Computed values

[r²SCAN+rVV10] wurtzite Al0.67Sc0.33N containing 25 at.% gallium relative to total cations, 0 GPa, one Al20Sc16Ga12N48 quasirandom supercell, lowest of the unconstrained ferroelectric switching paths found, 48 formula units: cell volume per cation at the saddle point = 23.77 Å³, transition-state c/a ratio = 1.531, computed band gap (at the transition state) = 3.17 eV
[ωB97M-V//r²SCAN+rVV10] AlMe2(OiPr) adsorbed on a free monolayer of MoS2, with one top S in 16 missing, molecularly adsorbed at 0.72 per nm² (remark: not checked against measurements; counts from the monomer, though the vapour can be largely dimers): E_slab+ads − E_slab − E_ads,free = -0.86 eV
[optB88-vdW//rev-vdW-DF2] the reaction Ir(EtCp)(chd)* → Ir(cyclo[CH2CHCHCHCHCH])(EtCp)* + H* on Ir(111) precovered with 7.4 O per nm², 1.61 nm² cell, chd: 1,3-cyclohexadiene (remark: the same calculation in rev-vdW-DF2 missed its lab check on clean surfaces' barriers; any barrier to entering the layer is left out): apparent activation energy relative to the gas-phase reactant = -0.88 eV
[transition-state theory on ωB97M-V//r²SCAN+rVV10] a-Al2O3 with 7.2 F/nm², reaction F* + SiMe3(NMe2) → NMe2* + SiMe3F (SiMe3(NMe2) = (dimethylamino)trimethylsilane), 1.11 nm² periodic slab, gas held at 10 Pa (remark: r2SCAN+rVV10 missed its lab check on sticking probabilities; one patch of a glass that a learned potential made; other bonds change too; the slab has a lower form): lg(r_net / s⁻¹) per site, competing pathways excluded, T = 150 °C = -10.4, lg(r_net / s⁻¹) per site, competing pathways excluded, T = 250 °C = -5.3, lg(r_net / s⁻¹) per site, competing pathways excluded, T = 350 °C = -3.0, lg(r_net / s⁻¹) per site, competing pathways excluded, T = 450 °C = -2.8
[r²SCAN+rVV10] methylated amorphous SiO2 (a model of SiOCH), with 2.8 Si-CH3 and 1.4 OH per nm², (1,3-cyclohexadiene)(p-cymene)ruthenium adsorbed on a full inhibitor layer of acetic acid (bound by AcOH + OH* → C2H3O2* + H2O; 0.7 per nm²), 1.45 nm² cell (remark: not checked against measurements; one patch of a glass that a learned potential made; the slab may have a lower form): molecular adsorption energy (negative if bound) = -0.76 eV
[r2SCAN meta-GGA] RuAl (Pm-3m), Mn on Ru's site at the antiphase boundary on (110), with a shift of 1/2[1-11], after sliding sideways from the ideal structure (remark: not checked against measurements): segregation energy at the site closest to the fault plane (negative = bound) = 0.284 eV, segregation energy at the lowest-energy site near the fault (negative = bound) = -0.053 eV
[LAK on r²SCAN geometries] amorphous InGaZnO4, Ga atom (bonded to 4 O at 1.83 to 1.86 Å) (the higher in coupling of 2 such), pristine, quenched model 1 (remark: such values missed their lab check; a learned potential made the glass): ⁷¹Ga quadrupolar coupling constant C_Q = 8.4 MHz
[harmonic transition-state theory on r²SCAN+rVV10//rev-vdW-DF2] the reaction Al(acac)(CH3)* → Al(CH3)* + acac* on Al/Rh-terminated RhAl(110), acac: acetylacetonate (remark: the same calculation in rev-vdW-DF2 missed its lab check on barriers): log10 of the rate constant of the forward reaction in s⁻¹ at 200 °C = -2.3, log10 of the rate constant of the forward reaction in s⁻¹ at 300 °C = 0.9, log10 of the rate constant of the forward reaction in s⁻¹ at 400 °C = 3.2, log10 k_b (s⁻¹ per site, unit coverages) at 300 °C = 7.2
[r2SCAN meta-GGA] V_O–2H complex near the interface of a-HfO2 on a-In3GaZn2O8, 0.5 Å from interface 1 on the amorphous In3GaZn2O8 side (remark: one site in one model; a lower structure may be missing; not checked against measurements): passivation energy with respect to molecular H2 for E_F at midgap of amorphous In3GaZn2O8 (exothermic < 0) = -1.17 eV
[r2SCAN meta-GGA] wurtzite GaN (#186), K in an interstitial position, at the energy minimum of the migration path (remark: not checked against measurements): defect relaxation volume in charge state +1 at E_F = E_VBM = 22.7 Å³, relaxation volume ΔV_rel of the +1 charge state, Fermi energy at the conduction band edge = 28.4 Å³
[PBEsol ΔSCF on r²SCAN geometries] 4H-SiC (#186), C-C pair (C_i–C_i), 4H polytype, charge +2, on the C site with 4 Si at 1.88 to 1.90 Å and the C site with 4 Si at 1.89 Å, atom: Si with 5 C at 1.79 to 1.98 Å and 2 Si at 2.63 Å, 1.8 Å from the defect (remark: such values missed their lab check; the frozen core may make Si's shifts 10 to 20% too large; less sure, as charge may have moved towards the hole): Si 2p core-level shift relative to the same site in the perfect crystal = 1.21 eV, Si 2p core-level binding energy shift relative to the average over Si sites in the perfect crystal = 1.23 eV
[ωB97M-V/C-PCM//B3LYP-D4] aqueous cleavage of the Si-O bond of Si(OH)2-O in the ring Si(OH)2O(SiH2O)3 (a cluster model of SiO2) by HF, 3 extra explicit H2O, [etchant] = 1 M, associative pathway (remark: this method missed its lab check): Gibbs energy ΔG of the post-reactive complex relative to the reactants at infinite separation (25 °C) = 11.9 kJ/mol
[r2SCAN meta-GGA] amorphous InGaZnO_x (In/Ga/Zn molar ratio 4/1/1), Ga atom (bonded to 4 O; 2.07 Å from the defect) at an O vacancy (charge +2; the missing O was bonded to 3 In and 1 Ga; nearest metals Ga at 2.1 Å, In at 2.5 Å, In at 2.5 Å, In at 2.6 Å and Zn at 2.8 Å) (remark: not checked against measurements; a learned potential made the glass; without the cell's charged background, about 0.2 eV higher per unit of positive charge; with the core hole its sign may differ): initial-state ΔBE(Ga 1s) vs. the Ga mean in the defect-free film = 0.23 eV, defect-induced initial-state shift in the Ga 1s binding energy of the same atom = 0.24 eV
[r2SCAN meta-GGA] BaF2 (Fm-3m), cleavage on the (110) plane, fluorite-type structure, cut between atomic planes 2.19 Å apart, with Ba and F outermost on both sides: cleavage stress σ at an opening of 0.15 Å (unrelaxed) = 4.28 GPa, cleavage stress σ at an opening of 0.3 Å (unrelaxed) = 6.52 GPa, cleavage stress σ at an opening of 0.45 Å (unrelaxed) = 7.42 GPa, cleavage stress σ at an opening of 0.55 Å (unrelaxed) = 7.54 GPa, cleavage stress σ at an opening of 0.6 Å (unrelaxed) = 7.51 GPa, cleavage stress σ at an opening of 0.8 Å (unrelaxed) = 6.93 GPa
[rev-vdW-DF2] AlH3Cl on Rh(111) (remark: this method missed its lab check): formation energy E_f with respect to solid aluminum and gaseous HCl and H2 = -4.26 eV
[r²SCAN ΔSCF on r²SCAN+rVV10 geometries] clean (110) surface of GaAs, N atom (in C2H6N; bonded to 2 C, and to Ga of the surface) of the adsorbed product of the step Hf(NMe2)4 → Hf(NMe2)3* + NMe2*, adsorbed at an areal density of 0.74/nm² (remark: not checked against measurements; the product may have lower forms): N 1s binding energy shift relative to N bonded to 2 C and one Hf in gas-phase TDMAH = -0.79 eV, N 1s BE shift due to initial-state effects, relative to N with bonds to 2 C and Hf in Hf(NMe2)4 vapor = 0.82 eV, final-state contribution to the N 1s binding energy shift relative to N bonded to 2 C and Hf in gas-phase Hf(NMe2)4 = -1.61 eV
[ωB97M(2)//PBE0-D3(BJ)] gas-phase reaction Pt(MeCp)Me3 → PtMe3 + MeCp (remark: not checked against measurements; far from the other functionals): bond dissociation enthalpy, ΔH_298 = 342.1 kJ/mol
[DD-PBE0 on r²SCAN geometries] added Ru atom in a-SiOCN (11% H), total charge -1, E_F halfway between the band edges, sample mean over cells with the metal at each cell's lowest-energy site (remark: not checked against measurements; the glass is a bond-switching model): incorporation energy relative to an isolated Ru atom = -1.47 eV
[r²SCAN+rVV10] amorphous Ta2O5 with 4.7 OH per nm², tetrakis(dimethylamido)hafnium adsorbed on a full inhibitor layer of ethanol (bound by EtOH + OH* → C2H5O* + H2O; 4.7 per nm²), less one molecule per cell,, 1.27 nm² cell (remark: one patch of a glass that a learned potential made; the slab has a lower form): closest Hf···O contact, Hf of the molecule to O of an inhibitor = 2.20 Å, d(N_ads–Ta_surf), shortest = 2.18 Å, precursor Hf height relative to the top of the undisturbed layer (highest heavy atom) = 0.6 Å, adsorbate net charge from Bader analysis = 0.15 e
[ωB97M-V//ωB97X-D3(BJ)] gaseous WCl5(OH), name: pentachloro(hydroxo)tungsten (remark: not checked against measurements; far from the other functionals): electron affinity at the fixed neutral geometry = 3.92 eV, AEA = 4.19 eV, anion VDE = 4.40 eV
[r2SCAN meta-GGA] V_O–2F complex near the interface of a-HfO2 on a-In2O3, 1.0 Å from interface 1 on the amorphous HfO2 side (remark: one site in one model; shallow levels aren't counted): charge state stable throughout the band gap of amorphous In2O3 = 0.00 e
[r²SCAN+rVV10] phosphosilicate glass with one P to eight Si (modelled as Si32P4O74), reaction P-O + NH3 → P-NH2 + H-O of one molecule with one P-O bond, at one 1.57 Å bond picked as typical, with the attacked P bonded to 4 O, and the leaving O to 1 P and 1 Si at an angle of 134° to the bond, before the molecule comes (remark: the glass is a bond-switching model): QTAIM charge of the attacked P center = 3.77 e, Bader effective charge of the departing O atom = -1.59 e
[HSE06 (partly with r²SCAN force constants) + T-matrix and Boltzmann transport] wurtzite AlN (P63mc), Zr on Al's site, charge +1, no free-carrier scattering, 1e20 defects/cm³ (remark: the same calculation in r2SCAN missed its lab check on dopants that give free carriers; the defect's scattering is probably a little low): mean phonon-defect scattering rate τ⁻¹ at a frequency of 2 THz = 1.8 ns⁻¹, mean phonon-defect scattering rate τ⁻¹ at a frequency of 3 THz = 23 ns⁻¹, mean phonon-defect scattering rate τ⁻¹ at a frequency of 4 THz = 250 ns⁻¹, mean phonon-defect scattering rate τ⁻¹ at a frequency of 6 THz = 140 ns⁻¹, mean phonon-defect scattering rate τ⁻¹ at a frequency of 8 THz = 83 ns⁻¹, mean phonon-defect scattering rate τ⁻¹ at a frequency of 12 THz = 62 ns⁻¹
[r²SCAN-D4//ωB97X-D3(BJ)] gaseous CrO2Br, name: bromodioxochromium (remark: not checked against measurements): electron affinity at the fixed neutral geometry = 2.76 eV, AEA = 3.17 eV, anion VDE = 3.45 eV
[r2SCAN meta-GGA] amorphous indium-zinc oxide (1:3 In:Zn), Zn atom (bonded to 5 O; 3.68 Å from the defect) at interstitial H (charge -1; as a hydroxyl; nearest metals In at 2.4 Å, Zn at 2.5 Å, Zn at 2.6 Å, Zn at 2.8 Å and Zn at 2.9 Å) (remark: such values missed their lab check; a learned potential made the glass; it may ionize in a larger cell; metals trap two of the electrons, and in HSE06 such forms are almost never as stable as charge +1; includes a lasting rearrangement of the glass): ⁶⁷Zn C_Q = -13.7 MHz, quadrupolar asymmetry parameter η_Q = 0.38
[harmonic transition-state theory on r²SCAN+rVV10//rev-vdW-DF2] surface decomposition of SiClF2* to SiF2* + Cl* on the Si termination of NiSi2(111) (remark: the same calculation in rev-vdW-DF2 missed its lab check on barriers): log10 of the rate constant of the forward reaction in s⁻¹ at 200 °C = 2.8, log10 of the rate constant of the forward reaction in s⁻¹ at 300 °C = 4.5, log10 of the rate constant of the forward reaction in s⁻¹ at 400 °C = 5.6, log10 k_b (s⁻¹ per site, unit coverages) at 300 °C = 6.6
[RPBE ΔSCF on r²SCAN+rVV10 geometries] clean C54 TiSi2(001) surface, surface Ti atom (bonded to H and 7 Si, and to C and Al of the adsorbate; 0.1 Å above the adsorbate-free surface's top heavy atom) beside intact adsorbed AlMe3, adsorbed at an areal density of 0.64/nm² (remark: its lab check passed, but had no case like this; the thin slab distorts; the surface is metastable, as it has a lower form; a bond of the surface opens): titanium 2p3/2 core-electron binding energy shift (ΔCEBE) from the same level in the substrate = 0.51 eV
[r²SCAN on r²SCAN+rVV10 geometries] pristine p(2×2)-reconstructed Si(100) with buckled dimers, N atom (bonded to 2 C and Ta, and to Si of the surface; N-C 1.49 to 1.50 Å, N-Ta 2.18 Å, N-surface Si 2.00 Å) of intact adsorbed Ta(NMe2)5, adsorbed at an areal density of 0.85/nm² (remark: partly dissociated, with a bond stretched by over 18%; at best metastable, as a reacted form is lower): initial-state Bader charge of N (no core hole) = -1.41 e, Bader atomic charge q(N) in the core-hole final state, hole charge counted = -1.29 e, Bader electrons gained by the adsorbate upon core-hole creation (overestimates the charge transfer) = 0.24
[scalar-relativistic r²SCAN] single gas-phase pair of neutral P and Fe atoms, most stable electronic state found, plus sign indicates excess positive charge on the Fe side: μ(R = 1.8 Å) = 3.16 D, μ(R = 2 Å) = 3.65 D
[PBE0-D3(BJ)//ωB97X-D3(BJ)] the gas-phase dissociative electron attachment e⁻ + tBuNHNH2 → (CH3)2CNHNH2⁻ (as loosely held pieces) + CH3, parent molecule: tert-butylhydrazine (remark: not checked against measurements): 0 K thermochemical threshold energy = 2.02 eV
[HSE06 ΔSCF on r²SCAN+rVV10 geometries] a-HfO2 functionalized with OH at 6.7 groups/nm², O atom (bonded to H and C, and to Hf of the surface) of intact adsorbed iPrOH, adsorbed at an areal density of 0.84/nm² (remark: its lab check passed, but had no case like this; one small patch, and a learned potential made the glass): E_B(O 1s) (adsorbate-free surface E_vac = 0, calibrated to one experimental line) = 537.84 eV, oxygen 1s core-electron binding energy shift (ΔCEBE) from the same level in the substrate = 3.49 eV
[binary-encounter-Bethe (BEB) theory on Hartree-Fock orbitals with an ωB97M-V threshold] gaseous W(iPr)F5, name: pentafluoro(isopropyl)tungsten (remark: not checked against measurements; Hartree-Fock's electronic state may differ from DFT's): total ionisation cross section σ_ion for 12 eV electrons = 0.123 Å², total ionisation cross section σ_ion for 15 eV electrons = 0.483 Å², total ionisation cross section σ_ion for 20 eV electrons = 2.28 Å², total ionisation cross section σ_ion for 30 eV electrons = 7.11 Å², total ionisation cross section σ_ion for 50 eV electrons = 12.3 Å², total ionisation cross section σ_ion for 70 eV electrons = 14.2 Å²